Computed values

[r²SCAN+rVV10 with HSE06 band edges] film of monoclinic HgCdO2(11-1) on monoclinic La2SiO5(100): E_v(HgCdO2) - E_v(La2SiO5) = 0.01 eV, E_c(HgCdO2) - E_c(La2SiO5) = -4.38 eV
[r²SCAN+rVV10 with HSE06 band edges] film of tetragonal CdZnTe2(112) [zincblende (110)] on tetragonal AgAlTe2(110), lattice match 2 (remark: not checked against measurements): E_v(CdZnTe2) - E_v(AgAlTe2) = 0.06 eV, E_c(CdZnTe2) - E_c(AgAlTe2) = -0.37 eV